DFT results

When Os on Ti's site in tetragonal SrTiO3 (I4/mcm) (net spin 3 μB at charge +1 and 2 μB at charge 0) is calculated with HISS (remark: depends on the cell's size; may include a distortion of the host itself; this method missed its lab check), the (+/0) donor level above the valence band is 3.02 eV and the (+/0) donor level below the conduction band is 1.04 eV.

We ran RPBE at r2SCAN's lattice on a nitrogen atom occupying an oxygen lattice site in bixbyite indium(III) oxide (Ia-3) (charge state +3, C1 symmetry) and found that its d(N–O) at the defect is 1.282 Å.

We ran r2SCAN+rVV10 on substitutional La on the Mo site in freestanding 2H-MoTe2 monolayer (remark: such values missed their lab check) and found that its (-/2-) double acceptor level above the valence band is 1.20 eV, its (-/2-) double acceptor level below the conduction band is -0.02 eV and its absolute (-1/-2) transition level (vacuum level = 0) is -3.88 eV.

When germanium-doped InSb (F-43m) with a dopant concentration of 9.0×10²⁰ atoms/cm³ (6.25% of the indium replaced) (periodically repeated neutral impurities, r2SCAN+rVV10 lattice of the pure host) is calculated with r2SCAN (remark: not checked against measurements; rough, as the carriers share unlike valleys), the average linear lattice strain if the cell were allowed to relax is -0.103 %, the dopant-induced linear strain normalized to dopant density is -1.14 Å³ and the calculated bandgap variation arising from impurity-induced lattice strain alone is 0.019 eV.

We ran r2SCAN+rVV10 on MoO2Cl2 adsorbed on TiN(111) terminated by a complete F layer on the sites of the next N layer (1.08 intact molecules per nm²) (remark: not checked against measurements; partly dissociated, with a bond stretched by over 18%; an idealized termination; at best metastable, as a reacted form is lower in r2SCAN+rVV10; a bond of the surface opens) and found that its adsorption energy (negative if bound) is -0.79 eV.

We ran rev-vdW-DF2 on WO2* → WO* + O* on Si-terminated tetragonal WSi2(112) with 12.1 O/nm² preadsorbed (cell cross-section 1.24 nm^2) (remark: this method missed its lab check on clean surfaces' barriers; the surface itself rearranges; the layer rearranges into a higher form than its reference, and a lower one may exist; may include a further rebuilding of the surface; no saddle, and the path may rise further) and found that its maximum of the proposed path's energy profile (separately adsorbed products set to zero) is 0.70 eV.

We ran optB88-vdW//rev-vdW-DF2 on the reaction Ir(MeCp)(cod)* + O* → Ir(cyclo[C(CH2)CHCHCHCH])(cod)* + OH* on Ir(100) (cod: 1,5-cyclooctadiene) (remark: this method puts whole depositions too far uphill; an adsorbate's ring lies on the surface, and has nearly left its metal) and found that its reaction energy relative to isolated adsorbed species, without coadsorbate interactions is -3.32 eV.

We ran r2SCAN+rVV10 on the reaction O-H* + SiBr4 → O-SiBr3* + HBr (first ligand exchange) on monoclinic HfO2(-111) bearing 2.3 terminal OH and 2.3 bridging OH per nm² (hydroxylated) (slab area 1.31 nm² per cell) (remark: other bonds change too) and found that its ZPE contribution to ΔE_rxn (separated products relative to separated reactants) is -0.13 eV.

We ran DD-RSH-CAM on a hafnium atom occupying a zinc lattice site in tetragonal MgZnSe2 (P-4m2) (ordered phase of the alloy) and found that its closest hafnium–selenium distance, charge state -1 is 2.59 Å and its Hf off-site displacement, q = -1 is 0.48 Å.

We ran LC-ωPBE-D3(BJ)/SMD//B3LYP-D4 with no outer waters on the aqueous conversion of [La(C6H5O2)(H2O)8]²⁺ (tricapped trigonal prismatic, singlet, ligand bound by 1 phenolic O, protonated at phenolic O) to [La(C6H5O2)(H2O)6]²⁺ (dodecahedral, singlet, ligand bound by 1 phenolic O and 1 phenolic OH, protonated at coordinated phenolic O) (balanced by liquid water; ligand, in any protonation state: catecholate) (remark: not checked against measurements) and found that its change in standard Gibbs free energy at 25 °C is -29.8 kJ/mol.

We ran PBEsol on cubic trimolybdenum silicide (Pm-3n) (Cr3Si-type, uniaxial tension along [100], other stress components relaxed) (remark: not checked against measurements; in r2SCAN an instability sets in before the peak) and found that its engineering strain corresponding to the ideal tensile strength is 32.5 %.

When the etch step (*GeH)(*Si)2Si(OH) + H2O(g) + H2O(g) → (*Si)2Si(OH)2 + *GeH2 + H2O(g) (H2O breaking the Si-Ge dimer bond, with a second H2O as the proton's relay) on H-terminated Si0.5Ge0.5(100)-(2×1) with one H per dimer atom (reacting Si initially bonded to O (1.66 Å), Si (2.35 Å), Si (2.36 Å) and Ge (2.47 Å), breaking the 2.47 Å bond, cell area 1.22 nm²) is calculated with rev-vdW-DF2//r2SCAN+rVV10 (remark: r2SCAN+rVV10 missed its lab check on barriers; one random arrangement of the alloy; the saddle may be that of another motion), the activation energy Ea with respect to the adsorbed reactant state is 0.92 eV, the transition-state energy minus the sum of the isolated reactant energies is 0.08 eV and the activation energy of the reverse reaction starting from the adsorbed products is 1.26 eV.